1. orthorhombic Fe₃CoNi₂Zn₂N₂ (#69): r²SCAN+rVV10 (remark: doubtful: the cell and its end members may not have kept one structure) mixing energy relative to Fe₂NiZnN and Co₂NiZnN in the P4/mmm structure -3.838 meV/atom